Y4SeS3Te2 in C2
functional: r2SCAN
hole mass (harmonic mean over directions): 0.433 m_e
shear modulus (Hill average): 24.51 GPa
Young's modulus (Hill average): 62.97 GPa
energy of mixing from Y2Se2Te and Y2S2Te in the Immm structure: 4.376 meV/atom
Poisson's ratio (Hill average): 0.284
longitudinal speed of sound in a polycrystal: 4.380 km/s

triclinic Ga1 S2 in P-1, No. 2, freestanding sheet, 2 ML
functional: r²SCAN+D3(BJ)
hole mass (harmonic mean over directions): 3.068 m_e